SeTi2 [P-3m1, #164]; PBE (remark: doubtful); mean density of states in a window of roughly ±0.2 eV centred on E_F: 0.446 states/eV per atom